DFT results

Crystal; Symmetry; Case; Theory; Work function φ [eV]
ScZr2Rh4Zn; R-3m; (11-20) surface, 9.0 Å film; HSE; 4.10